{"compound": "gas-phase dissociative electron attachment e⁻ + Ir(OMe)3 → Ir(OMe)2 + OCH3⁻", "method": "CCSD(T)//ωB97X-D3(BJ)", "remark": "not checked against measurements; a ground state's spin is unsure", "reaction threshold energy from thermochemistry at 0 K [eV]": 1.26}
{"compound": "gas-phase dissociative ionization e⁻ + GaCl2(SMe) → GaCl(SMe) + Cl⁺ + 2 e⁻", "method": "ωB97M-V//ωB97X-D3(BJ)", "remark": "not checked against measurements", "reaction threshold energy from thermochemistry at 0 K [eV]": 17.21}
{"compound": "gas-phase dissociative electron attachment e⁻ + MoCpBr2 → MoBr2 + Cp⁻", "method": "ωB97M-V//ωB97X-D3(BJ)", "remark": "not checked against measurements", "reaction threshold energy from thermochemistry at 0 K [eV]": 2.06}
{"compound": "InH2⁺ + F + 2e⁻ channel in electron ionization of gaseous InH2F", "method": "CCSD(T)//ωB97X-D3(BJ)", "remark": "not checked against measurements", "reaction threshold energy from thermochemistry at 0 K [eV]": 11.81}